First-principles data

Calculations on free holes in ordered Mg₀.₅Zn₀.₅Te [No. 156] with HSE06+SOC yield a maximum S²σ/τ at 300 K of 5.6 ×10¹⁰ W/(m K² s), a maximum S²σ/τ at 600 K of 16 ×10¹⁰ W/(m K² s) and a maximum S²σ/τ at 900 K of 28 ×10¹⁰ W/(m K² s).